Computed values

alpha-cristobalite SiO2 (101) surface carrying 4.9 × 10¹⁴ single silanols/cm², band of the bend of OH bonded to Al and Si (one mode per cell) at the reacting site after the step O-SiMe3* + AlMe2(OiPr) → O-AlMe(OiPr)* + SiMe4 (earlier: SiMe3(NMe2) binds at O-H and loses NMe2 as HNMe2), lateral cell size 1.6 nm²
functional: r2SCAN+rVV10
remark: not checked against measurements; the product may have lower forms
IR intensity per cell with the field normal to the surface: 210 km/mol

Al3Ir (space group P63/mmc), free-standing 3.1 nm thick (0001) film, 24 atomic layers, both faces Al-terminated and cut 1.32 Å above the next Al/Ir layer
functional: RPBE on rescaled r2SCAN geometries
density of states at the Fermi level: 0.259 states/(eV atom)

the reaction SiH2I2* → SiHI2* + H* on Si-terminated CoSi2(111) precovered with 3.4 (EtCp) per nm², 1.49 nm² cell
functional: r2SCAN+rVV10//rev-vdW-DF2
remark: the same calculation in rev-vdW-DF2 missed its lab check on clean surfaces' barriers; the layer has a lower arrangement that the search missed; the barrier may be too low, as DFT didn't follow the whole path
energy barrier for the surface reaction from the adsorbed initial state: 1.89 eV
transition-state energy relative to the gas-phase reactant: 1.38 eV

GeO2 with an amorphous structure, reaction Ge-O + HBr → Ge-Br + H-O of one molecule with one Ge-O bond, for one representative 1.75 Å Ge–O bond, attacked Ge coordinated by 4 O, leaving O by 2 Ge, Ge–O–Ge angle 135°
functional: r2SCAN+rVV10
remark: this method missed its lab check on reaction energies; a learned potential made the glass; the attacked bond doesn't fully break
ΔE_rxn (vs. free molecule + empty glass, negative = favourable): 0.19 eV

an extra S atom in amorphous Ti35Si22N43, in one cell, at the most stable site, with nearby atoms Ti 2.43, Ti 2.55, Ti 2.58, Ti 2.61 Å away, without zero-point energy
functional: DFT-r2SCAN
remark: not checked against measurements; a site's energy may be too low, if the glass itself settled; a learned potential made the glass
solution energy per atom at the most stable site relative to triplet S2 gas: -3.10 eV

Ti2AlC (space group #194), Al-site Ir
functional: DFT-r2SCAN
q_Bader(Ir): -2.60 e
μ(Ir): 0 μB
V_rel: -4.8 Å^3
nearest Ir–Ti separation: 2.84 Å
nearest Ir–Al separation: 2.95 Å

θ-Al2O3 (space group #12), complex formed by Al-site Si and Al-site Si, q = -2, point group Cs
functional: DFT-r2SCAN
avg. Si–O separation (3 O neighbours, Si of the defect nearer to its closest O): 1.662 Å
mean Si–O distance over 3 neighbors of the defect Si with the longer nearest-O distance: 1.754 Å
total spin magnetic moment: 0 μB

hexagonal GaN, complex formed by Ga-site Li and Ga-site Mg, total spin moment of 1 μB in the 0 charge state and 2 μB in the -1 charge state, with a metastable structure in the 0 charge state
functional: HISS
remark: may be a broken-symmetry spin state; such values missed their lab check
vertical emission energy for radiative capture of an electron by the defect in charge state 0: 2.40 eV
vertical excitation energy from the VBM to the defect level, initial charge state 0: 1.66 eV